We ran DD-r2SCAN on interstitial O in InGaZnO4 (P2/m) (with its cations ordered, in its lowest form at each charge) (remark: not checked against measurements) and found that its relaxation volume (charge 0) is 10.0 Å³, its slope of the formation energy with tensile biaxial strain in the (001) plane (charge 0) is -31 meV/% and its slope of the formation energy with tensile strain under uniaxial stress along [100] (charge 0) is -38 meV/%.